Simulation summary

## InGaZnO4 (amorphous, low density, 5.53 g/cm³), In atom (neighbours O at 2.09, 2.11, 2.17, 2.18, 2.21 and 2.47 Å; nearest metal Zn at 2.77 Å), no defects, quench #2
r2SCAN results
remark: not checked against measurements; a learned potential made the glass
initial-state In 1s binding-energy shift (relative to its element's mean in the defect-free film): 0.16 eV